| Compound | Space group | Case | Method | Remark | Result | experiment |
|---|---|---|---|---|---|---|
| wurtzite CdTe | - | (10-10) facet, 4.0 Å slab | HSE06@PBE | - | IP 5.73 eV | CdTe (F-43m): ionisation energy 5.7 eV |
| MnP-type NiSi | Pnma, orthorhombic | (1 0 0) facet, 5.1 Å slab | PBEsol | - | mean nearest-neighbour distance 2.263 angstrom; separation of the film's two opposite outermost atomic planes 4.180 angstrom; smallest interatomic separation 2.250 angstrom | - |
| Pt4GeSi3 | Pm | Cu substituting for Pt (site 3 of 4), 1 in 16 | PBEsol | - | DOS within ~0.4 eV of E_F 0.266 states/eV per atom | - |
| Nb1 O4 Ti1 | Cmmm, orthorhombic | (1 0 0) facet, 13.2 Å slab | PBEsol | - | surface energy per unit area 0.73 J/m² | - |
| Co6 Pd1 | C2/m, monoclinic | (1 0 0) facet, 8.4 Å slab | PBE | - | DOS within ~0.2 eV of E_F 1.069 states/eV per atom; spin polarisation near the Fermi level -72.29 %; maximum local spin moment 1.956 μ_B | - |
| Pb2TeS | R-3m | (11-20) surface, 8.7 Å film | PBEsol | - | IP 4.73 eV | - |
| C2 Cr1 Ti1 | R-3m, rhombohedral | - | PBEsol | without LO-TO splitting | top zone-centre optical mode 735 1/cm | - |
| Al3 Ir1 | C2/m, monoclinic | (0 1 0) facet, 7.3 Å slab | LDA | doubtful: it includes the strain energy of another functional's geometry | surface energy per unit area 1.92 J/m² | - |
| Bi1 In1 | P4/nmm, tetragonal | (1 0 0) facet, 9.7 Å slab | PBEsol | - | E_vac − E_F 4.05 eV | - |
| Cd2 Hg1 S2 Se1 | P3m1, trigonal | - | PBEsol | - | unit-cell edge length a 4.192 angstrom; c 10.27 angstrom; theoretical density 6.043 g/cm3; mean nearest-neighbour distance 2.545 angstrom; smallest interatomic separation 2.514 angstrom | - |
| Mo2 Nb1 | P-3m1, trigonal | Hf_Nb, on 1 of 9 sublattice sites | PBEsol | - | DOS within ~0.4 eV of E_F 0.917 states/eV per atom | - |
| alpha2-Ti3Ga | - | W_Ti, on 1 of 18 sublattice sites | r2SCAN+rVV10 | doubtful: it includes the strain energy of another functional's geometry | substitutional energy 0.49 eV | - |